According to PBE, Pb2SnTiO6 (Amm2) has a D<sub>calc</sub> of 7.550 g cm⁻³, an avg. NN distance r<sub>NN</sub> of 2.037 Å, a unit-cell parameter a of 3.869 Å, a b-axis lattice constant of 7.762 Å, a unit-cell edge length c of 9.916 Å and a mean Sn-site bond distance (CN = 5) of 2.042 Å.
At the PBE level, AuSmSi (P4/nmm) shows a D<sub>calc</sub> of 9.313 g cm⁻³, an avg. NN distance r<sub>NN</sub> of 2.818 Å, a unit-cell parameter a of 4.382 Å, a unit-cell edge length c of 6.970 Å and a mean Au-site bond distance (CN = 4) of 2.651 Å.